First-principles data

Formula	Symmetry	Method	ΔH_f [eV/atom]
AgInSSe	I212121, no. 24	PBE	-0.4